Q: What does harmonic transition-state theory on rev-vdW-DF2 give for the reaction Ir(EtCp)(chd)* → Ir(cyclo[C(CHCH3)CHCHCHCH])(chd)* + H* on Ir(211) precovered with 1.6 (EtCp) per nm² (1.82 nm² cell, chd: 1,3-cyclohexadiene) (remark: this method missed its lab check on clean surfaces' barriers; an adsorbate's ring lies on the surface, and has nearly left its metal; may be too fast, as any rise to the separated fragments isn't counted)?
A: The log10 of the forward rate coefficient in s⁻¹ at 200 °C is 4.6, the log10 of the forward rate coefficient in s⁻¹ at 300 °C is 6.0 and the log10 of the forward rate coefficient in s⁻¹ at 400 °C is 7.0.

Task: estimate the harmonic transition-state theory on optB88-vdW//rev-vdW-DF2 result for the surface reaction CH3CH2OH(ads) + O(ads) → CH3CH2O(ads) + OH(ads) on Ru(0001) bearing 9.8 preadsorbed O per nm² (cell cross-section 1.02 nm^2) (remark: the same calculation in rev-vdW-DF2 missed its lab check on clean surfaces' barriers; a lower minimum lies just before the saddle).
Answer: base-10 logarithm of the per-site forward rate constant in s⁻¹ at 200 °C and unit coverages 10.4, base-10 logarithm of the per-site forward rate constant in s⁻¹ at 300 °C and unit coverages 10.8 and base-10 logarithm of the per-site forward rate constant in s⁻¹ at 400 °C and unit coverages 11.1

Q: What does harmonic transition-state theory on RPBE//rev-vdW-DF2 give for the decomposition of adsorbed Mo(acac)3 to adsorbed Mo(acac)2 and adsorbed acetylacetonate on the molybdenum (110) surface precovered with 24.0 boron atoms per square nanometer (1.75 nm² cell, acac: acetylacetonate) (remark: the search may have missed a lower arrangement of the layer; DFT didn't follow the whole path; may be too fast, as any rise to the separated fragments isn't counted; the reactant is unbound in this method, so this means little)?
A: The log10 of the forward rate coefficient in s⁻¹ at 200 °C is 10.6, the log10 of the forward rate coefficient in s⁻¹ at 300 °C is 11.4 and the log10 of the forward rate coefficient in s⁻¹ at 400 °C is 12.1.

Task: estimate the harmonic transition-state theory on RPBE//rev-vdW-DF2 result for the reaction Rh(C2H4)2(acac)* → Rh(C2H4)2* + acac* on Rh(111) precovered with 1.3 acac per nm² (1.57 nm² cell, acac: acetylacetonate) (remark: may be too fast, as any rise to the separated fragments isn't counted; the reactant is unbound in this method, so this means little).
Answer: log10 of the forward rate coefficient in s⁻¹ at 200 °C 7.7, log10 of the forward rate coefficient in s⁻¹ at 300 °C 8.6 and log10 of the forward rate coefficient in s⁻¹ at 400 °C 9.3

Task: estimate the harmonic transition-state theory on optB88-vdW//rev-vdW-DF2 result for the elementary step ZrF4(ads) + AlCl3(ads) → AlCl3F(ads) + ZrF3(ads) on Al-terminated D0_23 ZrAl3(110) (remark: the same calculation in rev-vdW-DF2 missed its lab check on barriers).
Answer: base-10 logarithm of the per-site forward rate constant in s⁻¹ at 200 °C and unit coverages 0.0, base-10 logarithm of the per-site forward rate constant in s⁻¹ at 300 °C and unit coverages 2.3, base-10 logarithm of the per-site forward rate constant in s⁻¹ at 400 °C and unit coverages 3.9 and log10 of the reverse reaction rate per site in s⁻¹ at unit coverages and 300 °C 10.2

Task: estimate the harmonic transition-state theory on RPBE//rev-vdW-DF2 result for the reaction Ni(CH3NC(CH3)NCH2)(Me-amd)* → Ni(Me-amd)* + CH3NC(CH3)NCH2* on Al-terminated NiAl(100) (Me-amd: N,N'-dimethylacetamidinate) (remark: an earlier saddle may be higher).
Answer: log10 of the forward rate coefficient in s⁻¹ at 200 °C -0.2, log10 of the forward rate coefficient in s⁻¹ at 300 °C 1.9, log10 of the forward rate coefficient in s⁻¹ at 400 °C 3.5 and log10 of the reverse reaction rate per site in s⁻¹ at unit coverages and 300 °C -3.4

Q: What does harmonic transition-state theory on optB88-vdW//rev-vdW-DF2 give for the elementary step CH3Cl* → CH3* + Cl* on the Al/Cu-terminated θ-CuAl2(101) surface (remark: the same calculation in rev-vdW-DF2 missed its lab check on barriers)?
A: The log10 of the forward rate coefficient in s⁻¹ at 200 °C is 5.9, the log10 of the forward rate coefficient in s⁻¹ at 300 °C is 7.0, the log10 of the forward rate coefficient in s⁻¹ at 400 °C is 7.7, the log10 of the reverse reaction rate per site in s⁻¹ at unit coverages and 300 °C is -9.2 and the log10 of the reactive sticking probability at 300 °C is -4.8.